First-principles data

DFT-HSE06 predicts that tetragonal KIn4Br5 (space group I4/m) has a calculated Eg of 2.2 eV.
DFT-r2SCAN gives tetragonal Y5RuIr4 (space group P4/mmm) a calculated Eg of 0.0 eV.
DFT-HSE06 predicts that trigonal LaScNpO6 (space group P-31c) has a calculated Eg of 3.9 eV.
DFT-HSE06 gives triclinic C12H12Na2O14Rb2 (space group P-1) a calculated Eg of 6.5 eV.
DFT-HSE06 gives trigonal Ni2RuRh2 (space group P-3m1) a calculated Eg of 0.0 eV.
DFT-HSE06 predicts that triclinic C11H13Br2N3Ni (space group P-1) has a calculated Eg of 3.7 eV.
r²SCAN+rVV10 predicts that tetragonal Zn2InBi2 (space group I4/mmm) has a calculated Eg of 0.0 eV.
DFT-HSE06 gives monoclinic Mg2CuAuAs2 (space group Pm) a calculated Eg of 0.0 eV.
DFT-HSE06 gives tetragonal EuMg3SiN4 (space group I4_1/a) a calculated Eg of 2.1 eV.
DFT-r2SCAN gives hexagonal YScZn4 (space group P6/mmm) a calculated Eg of 0.0 eV.
DFT-HSE06 gives tetragonal NiMnN2 (space group I-42d) a calculated Eg of 0.0 eV.
DFT-r2SCAN predicts that cubic Cd4Al6O12Se (space group I-43m) has a calculated Eg of 3.2 eV.
DFT-r2SCAN predicts that trigonal BaGeV2O8 (space group P-3) has a calculated Eg of 3.6 eV.
DFT-r2SCAN predicts that monoclinic InZr5S8 (space group C2/m) has a calculated Eg of 0.0 eV.
DFT-HSE06 gives orthorhombic Sr3Ti2O6 (space group Immm) a calculated Eg of 0.0 eV.
GW (G₀W₀@r²SCAN) gives cubic Ag3Sn2Si3P6 (space group I-43m) a calculated Eg of 0.6 eV.
DFT-HSE06 gives trigonal C8HF7N2 (space group P3_2) a calculated Eg of 4.2 eV.
r²SCAN+rVV10 predicts that monoclinic Fr2SnTeS2 (space group C2/m) has a calculated Eg of 1.9 eV.
DFT-HSE06 predicts that monoclinic KNd(NH2)4 (space group C2/c) (remark: 4f levels left out) has a calculated Eg of 4.1 eV.
DFT-r2SCAN predicts that CaPtAu2 (space group P4/mmm) has a calculated Eg of 0.0 eV.
DFT-r2SCAN predicts that orthorhombic LiLa2ScS5 (space group Cmc2_1) has a calculated Eg of 1.1 eV.
r²SCAN+rVV10 predicts that AsN (space group C2/m) has a calculated Eg of 1.9 eV.
DFT-HSE06 gives hexagonal Ba3RuN3 (space group P6_3/m) a calculated Eg of 0.3 eV.
DFT-r2SCAN predicts that Ca3Cu2Ge2 (space group Pbcm) has a calculated Eg of 0.0 eV.
DFT-HSE06 predicts that tetragonal ordered PbSe0.2S0.8 (space group I4/mmm) has a calculated Eg of 0.7 eV.
DFT-r2SCAN gives hexagonal CaMo13P9 (space group P-6m2) a calculated Eg of 0.0 eV.
DFT-HSE06 predicts that CeGdSe4S2 (space group Amm2) has a calculated Eg of 0.0 eV.
DFT-HSE06 gives tetragonal Ag(BF4)F (space group P4/n) a calculated Eg of 2.8 eV.
DFT-HSE06 gives PdSbO4 (space group P2/c) a calculated Eg of 1.3 eV.
DFT-HSE06 gives K3LiPa2Se6 (space group C2/m) a calculated Eg of 2.4 eV.
DFT-HSE06 predicts that triclinic Ca10Al3Ti4Ta3Si10O50 (space group P-1) has a calculated Eg of 4.6 eV.
r²SCAN+U predicts that orthorhombic CsCeCrO4 (space group Imma) has a calculated Eg of 0.9 eV.